{"compound": "Na₃BiO₄(010) slab", "space_group": "P2/c", "system": "13.4 Å thick film", "method": "r²SCAN", "mean distance to the nearest neighbour [Å]": 2.183, "distance between the film's outermost nuclei [Å]": 11.72, "shortest distance between two atoms [Å]": 2.033}
{"compound": "LaRh4In6", "space_group": "I-42m", "system": "(001) surface, 14.9 Å film", "method": "r²SCAN", "mean distance to the nearest neighbour [Å]": 2.657, "distance between the film's outermost nuclei [Å]": 13.66, "shortest distance between two atoms [Å]": 2.584}
{"compound": "Ti₅WCo₄(110) slab", "space_group": "P4/mmm", "system": "4.3 Å thick film", "method": "r²SCAN", "mean distance to the nearest neighbour [Å]": 2.376, "distance between the film's outermost nuclei [Å]": 2.411, "shortest distance between two atoms [Å]": 2.345}
{"compound": "KCdAs(100) slab", "space_group": "P4/nmm", "system": "6.8 Å thick film", "method": "HSE06", "mean distance to the nearest neighbour [Å]": 2.932, "distance between the film's outermost nuclei [Å]": 4.814, "shortest distance between two atoms [Å]": 2.606}
{"compound": "Ca2Ir2Al3", "space_group": "C2/m", "system": "(001) surface, 12.8 Å film", "method": "r²SCAN", "mean distance to the nearest neighbour [Å]": 2.603, "distance between the film's outermost nuclei [Å]": 11.67, "shortest distance between two atoms [Å]": 2.410}
{"compound": "LuIrSn", "space_group": "P-62m", "system": "(10-10) surface, 6.4 Å film", "method": "r²SCAN", "mean distance to the nearest neighbour [Å]": 2.728, "distance between the film's outermost nuclei [Å]": 4.924, "shortest distance between two atoms [Å]": 2.653}
{"compound": "U₂SbN₂(101) slab", "space_group": "I4/mmm", "system": "3.6 Å thick film", "method": "GGA-PBEsol", "mean distance to the nearest neighbour [Å]": 2.314, "distance between the film's outermost nuclei [Å]": 1.932, "shortest distance between two atoms [Å]": 2.144}
{"compound": "ScIrBi(110) slab", "space_group": "F-43m", "system": "11.3 Å thick film", "method": "r²SCAN", "mean distance to the nearest neighbour [Å]": 2.685, "distance between the film's outermost nuclei [Å]": 9.423, "shortest distance between two atoms [Å]": 2.549}